LAK on r²SCAN geometries gives a Zn atom (bonded to 3 O at 1.91 to 1.95 Å) in InGaZnO<sub>4</sub> in a low-density amorphous state at 4.75 g/cm³ (defect-free quenched configuration #8) (remark: such values missed their lab check; a learned potential made the glass) a quadrupole coupling C_Q of ⁶⁷Zn of 46.3 MHz.